Computed values

- fergusonite NbO₄Y, substitutional F impurity at the O site, site 8f at 0.16 0.29 0.66: r²SCAN with HSE06 band edges (remark: further charges may be stable) classical barrier for nonradiative hole capture in charge state 0 2.98 eV